Computed values

At the rev-vdW-DF2 level, the band of the Si-O stretch of OH bonded to Hf and Si (one mode per cell) at the reacting site after the step Hf-O-H* + AlMe3 → Hf-O-AlMe2* + CH4 (earlier: HfCl4 binds at O-H and loses Cl as HCl, then H2O replaces the grafted group's Cl with OH, releasing HCl (three times)) on α-cristobalite SiO2(101) with 4.9 single silanols per nm² (1.6 nm² cell) (remark: not checked against measurements; the product may have lower forms) shows a per-cell infrared absorption intensity for light polarized normal to the surface of 14 km/mol.